First-principles data

Compound; Symmetry; Case; Theory; Adsorption energy of S in the RPA [eV]
Ga5Os2Si(100); Pnnm; sites: 1; RPA, on RPBE's structures; -1.72